Simulation summary

[PBE] PbBi(110) surface in P4/mmm, #123, 7.3 Å film: mean density of states in a window of roughly ±0.2 eV centred on EF = 0.571 states/eV per atom
[WC] NbW(010) surface in Cmmm, #65, 4.5 Å film: mean density of states in a window of roughly ±0.2 eV centred on EF = 1.194 states/eV per atom